DFT results

orthorhombic Br2Cl2Pa (space group Cmmm, No. 65) / r²SCAN+rVV10 / formation energy: -1.89 eV/atom
hexagonal B8Ru6V7 (space group P6/m, No. 175) / r2SCAN / formation energy: -0.66 eV/atom
orthorhombic CuGa2Zr (space group Cmcm, No. 63) / r2SCAN / formation energy: -0.45 eV/atom
tetragonal In9ScY2 (space group P4/mmm, No. 123) / r2SCAN / formation energy: -0.48 eV/atom